Q: What does SCAN give for Al3GaPNAs2 (Amm2) (remark: doubtful: it includes the strain energy of another functional's geometry)?
A: The mixing enthalpy with respect to Amm2 Al3GaN2As2 and Amm2 Al3GaP2As2 is 89.72 meV/atom.